Simulation summary

According to TM, tetragonal ScMn2Al5 (space group I4/mmm) (under biaxial strain of +1.6% in the (001) plane) has a density of states within about 0.4 eV of the Fermi energy of 0.461 states/eV per atom and a largest local magnetic moment (spin contribution) of 2.598 μB.